First-principles data

formula	space group	method	density of states within about 0.2 eV of the Fermi energy [states/eV per atom]	Fermi velocity averaged over the Fermi surface [10⁵ m/s]	spin polarization ratio near the Fermi energy [%]	maximum site-projected spin moment [μB]	measured
AlMn	P4/mmm, No. 123	DFT-LDA	0.644	4.243	-38.07	2.020	AlMn (τ, P4/mmm): ordered moment 1.94 μB (for Mn)